When infinite-layer SrFeO₂ (space group P4/mmm) is calculated with GGA-PBE, the mass density is 5.41 g/cm3, the formation energy with respect to competing phases is 85 meV per atom, the cohesive energy is 5.12 eV per atom and the density of states at the Fermi level is 0.52 per eV per atom.

We ran r2SCAN+U on monoclinic CrReO₄ (space group C2/m) and found that its mass density is 8.13 g/cm3, its formation energy with respect to competing phases is 0 meV per atom and its density of states at the Fermi level is 0.08 per eV per atom.

When NaMn2FeO6 (space group Pmc21) is calculated with r²SCAN, the mass density is 5.09 g/cm3 and the cohesive energy is 4.77 eV per atom.

When triclinic Li₃Ag₂F₆ (space group P1) is calculated with r²SCAN, the mass density is 4.35 g/cm3, the formation energy with respect to competing phases is 73 meV per atom and the cohesive energy is 3.66 eV per atom.